First-principles data

As measured, TaAl3 (I4/mmm) has a formation enthalpy of -95.3 kJ/mol, or -0.247 eV/atom (298 K, Knudsen effusion mass spectrometry). We ran LDA on D022 tantalum trialuminide (remark: doubtful: it includes the strain energy of another functional's geometry) and found that its energy of formation is -0.3 eV per atom.
When Cu_Zn in CsCl-type LaZn in Pm-3m (1 out of 16) is calculated with PBEsol, the density of states within about 0.4 eV of the Fermi level is 0.930 states/eV per atom.